{"compound": "MgLaCu", "space_group": "P-62m, hexagonal", "system": "neutral vacant La site, cell size N_atoms = 27", "method": "vdW-DF-cx", "D(E) averaged from about 0.4 eV below to about 0.4 eV above E_F [states/eV per atom]": 0.876}
{"compound": "Sr2LaFe3O9", "space_group": "P-3m1, trigonal", "system": "Ru-on-Fe substitution (site 1 of 2), 1/9 substitution", "method": "r²SCAN", "lattice parameter a [Å]": 5.470, "c lattice constant [Å]": 6.696, "mean dopant-site bond length (CN = 6) [Å]": 1.948, "relative variation of the volume per atom [%]": 1.458}
{"compound": "La4Y4Sc(001) surface", "space_group": "I4/mmm, tetragonal", "system": "10.1 Å thick film", "method": "r²SCAN", "D(E) averaged from about 0.2 eV below to about 0.2 eV above E_F [states/eV per atom]": 1.716}
{"compound": "Li2TlAsI6", "space_group": "R-3", "method": "PBEsol", "effective mass of electrons [m0]": 0.47}
{"compound": "MgS(001) surface", "space_group": "P42/mnm, tetragonal", "system": "10.2 Å thick film", "method": "revTPSS", "theoretical minimum vertical band gap [eV]": 3.471}
{"compound": "D022 TaAl3", "system": "Pt-on-Al substitution (site 2 of 2), 1/27 substitution", "method": "PBEsol", "D(E) averaged from about 0.4 eV below to about 0.4 eV above E_F [states/eV per atom]": 0.278}
{"compound": "AuIn2", "space_group": "Fm-3m, cubic", "system": "Y-on-Au substitution, 1/8 substitution", "method": "WC", "remark": "doubtful", "D(E) averaged from about 0.4 eV below to about 0.4 eV above E_F [states/eV per atom]": 0.367}
{"compound": "Ir7Rh2(11-20) surface", "space_group": "P-31m, trigonal", "system": "4.7 Å thick film", "method": "PET-MAD-S 1.6 (machine-learned potential)", "surface energy γ [J/m^2]": 2.91}
{"compound": "V2Se3", "space_group": "C2/m, monoclinic", "system": "neutral vacant Se site (site 1 of 3), 30-atom cell, V-rich growth conditions", "method": "rVV10", "energy of formation [eV]": 1.90}
{"compound": "UCu2P2O10", "space_group": "C2/m, monoclinic", "system": "neutral vacant O site (site 1 of 4), cell size N_atoms = 30", "method": "PBEsol", "largest displacement magnitude among host-lattice atoms [Å]": 1.158}
{"compound": "HfRuGe", "space_group": "Cc, monoclinic", "system": "Bi-on-Ge substitution (next to 3 Hf and 6 Ru), 1/12 substitution", "method": "HISS", "D(E) averaged from about 0.4 eV below to about 0.4 eV above E_F [states/eV per atom]": 0.207}
{"compound": "keithconnite (Pd20Te7)", "system": "Cu-on-Pd substitution (site 3 of 4), 1/20 substitution", "method": "BEEF-vdW", "remark": "doubtful: it includes the strain energy of another functional's geometry", "ΔE_sub [eV]": 0.48}